Calculations on Ga₇As₆P (No. 119) with r2SCAN (remark: without LO-TO splitting) yield a top optical phonon of 358 cm⁻¹.
With SevenNet-0 (machine-learned potential), we obtain for GdRhH₆ (No. 166) (remark: without LO-TO splitting) a top optical phonon of 1720 cm⁻¹.
With PBEsol, we obtain for Rb₂BaPtO₄ (No. 119) (remark: without LO-TO splitting) a top optical phonon of 693 cm⁻¹.
With PET-MAD-S 1.6 (machine-learned potential), we obtain for LaAgCuAl3 (P-6m2) (remark: without LO-TO splitting) a top optical phonon of 360 cm⁻¹.